Calculated properties

- PtLu2N2 (space group No. 139): r²SCAN ρ_calc 13.52 g cm⁻³, E_hull (compound itself excluded from the hull) 24 meV atom⁻¹, crystal binding energy relative to isolated atoms 6.40 eV/atom, total density of states (TDOS) at E_F 0.10 per eV per atom
- CrScTeO6 (space group No. 163), neutral O vacancy defect (Vac_O), O-rich: r²SCAN E_f 3.5 eV
- tetragonal spinel cobalt manganite, start: r²SCAN: DFT (r²SCAN) band gap of the r2SCAN starting point for G0W0 0.88 eV
- Bi3InSe6 (space group R3m), neutral Se vacancy, Se-rich: r²SCAN+rVV10 E_f 1.8 eV